1. Mg2Pd2Ga (space group C2/c): r2SCAN principal EFG component V_zz at the Mg site 1.22 ×10²¹ V/m², electric field gradient asymmetry η at the magnesium nucleus 0.66, magnitude of C_Q(Mg) 5.87 MHz, highest zero-field quadrupole resonance frequency of the Mg nuclei 1.64 MHz, principal EFG component V_zz at the Pd site -12.1 ×10²¹ V/m², electric field gradient asymmetry η at the palladium nucleus 0.33
2. Rb2Na2PuSe4 (space group C2/m): r2SCAN+rVV10 mean atomic volume 30 Å^3/atom